DFT results

formula; symmetry; system; theory; result
Cs2ThCl6; Fm-3m, No. 225; -; r2SCAN meta-GGA; unit-cell edge length a 10.83 Å
Ru2Ge3; P-4c2, No. 116; Ag on the Ru site (AgRu) (site 1 of 3), 6.25% Ag substitution; r2SCAN meta-GGA; "unit-cell edge length a 5.777 Å; c-axis lattice parameter 9.264 Å; ⟨d_NN⟩ (dopant site, 6-fold coordination) 2.590 Å; relative change in volume per atom 1.306 %"
CsEuF3; Pm-3m; La substituting for Eu, 1 in 8; DFT (PBEsol); "unit-cell edge length a 4.766 Å; ⟨d_NN⟩ (dopant site, 6-fold coordination) 2.334 Å; relative change in volume per atom 1.464 %"
InGa2AlSb4; P-4m2, No. 115; Pb on the In site (PbIn), 1 out of 4; r2SCAN meta-GGA; "unit-cell edge length a 4.433 Å; c-axis lattice parameter 12.60 Å; ⟨d_NN⟩ (dopant site, 4-fold coordination) 2.943 Å; relative change in volume per atom 1.400 %"
Ca2Pt3CuAl4; P-4m2, No. 115; -; r2SCAN meta-GGA; "unit-cell edge length a 4.292 Å; c-axis lattice parameter 10.07 Å"
MgHgS2; R-3m; Sb substituting for S, 1 in 14; r2SCAN meta-GGA; "unit-cell edge length a 3.961 Å; c-axis lattice parameter 21.84 Å; ⟨d_NN⟩ (dopant site, 4-fold coordination) 2.833 Å; relative change in volume per atom 2.681 %"
wurtzite CdSe; P63mc, No. 186; Hg on the Cd site (HgCd), 1 out of 18; r2SCAN meta-GGA; "unit-cell edge length a 4.342 Å; c-axis lattice parameter 7.083 Å; ⟨d_NN⟩ (dopant site, 4-fold coordination) 2.678 Å; relative change in volume per atom 0.153 %"
In3P2As; Pmn21, No. 31; -; HSE06 hybrid DFT; "unit-cell edge length a 4.222 Å; unit-cell edge length b 12.68 Å; c-axis lattice parameter 5.960 Å; ρ_calc 5.011 g/cm3; nearest-neighbor distance averaged over all atoms 2.568 Å; shortest nearest-neighbor distance 2.554 Å"
BaMgAg2V2O8; P-3, No. 147; Sn on the vanadium site (Sn_V), 1 out of 6; r2SCAN meta-GGA; "unit-cell edge length a 5.545 Å; c-axis lattice parameter 7.222 Å; ⟨d_NN⟩ (dopant site, 4-fold coordination) 1.943 Å; relative change in volume per atom 1.399 %"
Pb8S5Se3; Pm, No. 6; As on the S site (AsS) (site 2 of 5), 1 out of 10; r2SCAN meta-GGA; "unit-cell edge length a 7.388 Å; unit-cell edge length b 4.262 Å; c-axis lattice parameter 14.23 Å; ⟨d_NN⟩ (dopant site, 6-fold coordination) 2.966 Å; relative change in volume per atom -0.353 %"
Cd5ZnTe6; I222, No. 23; -; DFT (PBEsol); "unit-cell edge length a 4.535 Å; unit-cell edge length b 7.683 Å; c-axis lattice parameter 20.28 Å"
AuCu2Zn; Pmm2; -; r2SCAN meta-GGA; "unit-cell edge length a 2.767 Å; unit-cell edge length b 3.554 Å; c-axis lattice parameter 5.518 Å"